Simulation summary

Q: What does transition-state theory on RPBE with PBEsol's prefactor give for a single Cu adatom on Ru(0001) with Sb in a quarter of its top layer (remark: not checked against measurements; the added element's arrangement is assumed)?
A: The k_hop per path along the easiest direction (T = 25 °C) is 12000 s⁻¹, the k_hop per path along the easiest direction (T = 100 °C) is 550000 s⁻¹, the k_hop per path along the easiest direction (T = 250 °C) is 4.5e+07 s⁻¹ and the k_hop per path along the easiest direction (T = 400 °C) is 5.1e+08 s⁻¹.